[DFT-r2SCAN] Si, sulfur–oxygen complex (S_Si–O_i), charge 0, Cs symmetry, atom: the defect's O, with 2 Si as neighbours: angle between two O–Si bonds at the central oxygen atom = 173 degrees